tetragonal In2SiTe (I-42d), temperature: 600, bands: hse06, carriers: holes, doping: 19 by strained cells' levels (r2SCAN, without spin-orbit coupling) → hole deformation potential Ξh 1.4 eV
HgMo3Se6 (P-3m1) by HSE06 with spin-orbit coupling → theoretical VBM–CBM gap 0.7 eV
monoclinic LiTaO3 (C2/m) by r²SCAN → net magnetic moment μ 0.0 μB per atom
trigonal LiYMg2Cd4Te8 (P-3m1) by r2SCAN+rVV10 → volume per atom 33 A^3/atom
cubic BaLa2Te4 (Fd-3m) by HSE06 → theoretical direct band gap 2.57 eV, crystallographic density Dx 4.73 g/cm3, energy relative to competing phases 106 meV per atom
rhombohedral In2Ti9N8 (R-3m) by PBEsol → volume per atom 11 A^3/atom
orthorhombic Ca5Al2Sb6 (Pbam), (120) face by r²SCAN (remark: perhaps lowered by a distortion) → surface energy 0.7 J/m2
monoclinic IrP2 (P21/c) by r²SCAN → volume per atom 15 A^3/atom
rhombohedral Sc3CoRu3In (R-3m) by r²SCAN → theoretical VBM–CBM gap 0.0 eV
wurtsalt ZnZrN2 (P3m1) by HSE06 → Nv*K* (electrons, HSE06) 21.2, smallest principal electron effective mass (HSE06) 0.83 mₑ, maximum eigenvalue of the electron effective mass tensor at the HSE06 level 6.00 mₑ, min[E_CB2(k) − E_CB1(k)] for k near the CBM (HSE06) 1.65 eV, assured electron complexity factor (HSE06) 10.5, assured conduction-band density of states effective mass at the HSE06 level 4.83 mₑ
CsLu(SeO3)Br2 (P21/c), temperature: 300 by r²SCAN → largest principal value of the r2SCAN BTE lattice thermal conductivity tensor at 300 K 0.64 W m-1 K-1, average LTC at 300 K excluding isotope scattering, from r2SCAN Boltzmann transport calculations 0.48 W m-1 K-1, four-phonon scattering fraction for heat-carrying modes at 300 K from the Boltzmann transport equation with r2SCAN 27.0 %, MFP below which phonons contribute 50% of κ_lat at 300 K (r²SCAN, BTE) 1.2 nm, phononic thermal conductivity κph parallel to the crystallographic a axis at 300 K from the BTE at the r2SCAN level 0.64 W m-1 K-1, b-axis lattice thermal conductivity at 300 K from the Boltzmann transport equation with r2SCAN 0.61 W m-1 K-1
Pb2CoTeO6 (P21/c), start: r²SCAN by G0W0@r2SCAN → r2SCAN+G0W0 band gap 2.84 eV, smallest direct QP gap between same-spin bands from single-shot GW on r2SCAN 2.84 eV, splitting between majority- and minority-spin conduction band minima in r²SCAN-based G0W0 0.00 eV, valence band edge spin splitting (G0W0 on r2SCAN) 0.00 eV
scheelite LiLuF4 by r²SCAN → clamped-ion permittivity ε∞ computed with the r2SCAN functional 2.28
monoclinic NaAlO2 (P21/c) by PBEsol → volume per atom 12 A^3/atom
tetragonal LaSeS (P4bm) by G0W0 with spin-orbit coupling → theoretical VBM–CBM gap 0.5 eV
orthorhombic Ba2Re2O9 (Pnma), start: r²SCAN by G0W0@r2SCAN → minimum over k of Ec(k) − Ev(k) in r2SCAN-based G0W0 4.75 eV, difference between the direct and fundamental band gaps (G0W0 from r2SCAN) 0.00 eV
monoclinic Cs4ZnBeSn2Te8 (Cc), temperature: 300 by Boltzmann equation in r2SCAN → Tr(κL)/3 at 300 K from DFT (r2SCAN) and the Boltzmann transport equation 0.25 W m-1 K-1, smallest principal value of the lattice thermal conductivity tensor at 300 K from the Boltzmann transport equation with r²SCAN 0.17 W m-1 K-1, κL,max/κL,min at 300 K (r2SCAN, BTE) 1.77, average frequency-normalised phonon linewidth at 300 K (Boltzmann transport, r2SCAN) 5.82 %, off-diagonal share of the lattice thermal conductivity at 300 K from r2SCAN Boltzmann transport 42.62 %
BeAlAsTe (Pmn21) by r²SCAN → phononic thermal conductivity κph parallel to the crystallographic a axis at 300 K from the BTE at the r2SCAN level 49.47 W m-1 K-1, b-axis lattice thermal conductivity at 300 K from the Boltzmann transport equation with r2SCAN 40.41 W m-1 K-1, c-axis lattice thermal conductivity at 300 K from the Boltzmann transport equation with r2SCAN 42.07 W m-1 K-1, MFP below which phonons contribute 50% of κ_lat at 300 K (r²SCAN, BTE) 187.9 nm, average LTC at 300 K excluding isotope scattering, from r2SCAN Boltzmann transport calculations 50.66 W m-1 K-1, four-phonon scattering fraction for heat-carrying modes at 300 K from the Boltzmann transport equation with r2SCAN 7.8 %
tetragonal Th6Ni5Bi8 (I-4), temperature: 300 by Boltzmann equation in the hybrid HSE06 → Tr(κph)/3 at 300 K at the HSE06 level 3.6 W m-1 K-1, smallest eigenvalue of κ_lat (HSE06, phonon BTE, T = 300 K) 3.43 W m-1 K-1, lattice thermal conductivity anisotropy ratio κ_max/κ_min at 300 K (BTE, HSE06) 1.08, average fractional linewidth Γ/ω at T = 300 K from the HSE06 phonon BTE 0.66 %, κC/(κP + κC) at 300 K (phonon BTE, HSE06) 4.58 %
monoclinic Sr2YFeO6 (P21/c) by r2SCAN+U → volume per atom 13 A^3/atom
MnCoGa2 (P21/c) by r²SCAN → theoretical VBM–CBM gap 0.0 eV
rhombohedral La2TeI2 (R-3m) by r2SCAN+rVV10 → difference between the maximum and minimum plasma frequencies 3.06 eV
LaGaN2 (Pmmn) by r²SCAN → net magnetic moment μ 0.0 μB per atom
tetragonal HfTa3C2N2 (P4/mmm) by PBEsol → shear modulus 198 GPa, Young modulus 495 GPa